Computed values

Rh3Pd3Zn3InGa2 in Cmm2 (at 8 GPa) was studied in r²SCAN, where its theoretical band gap equals 0.00 eV.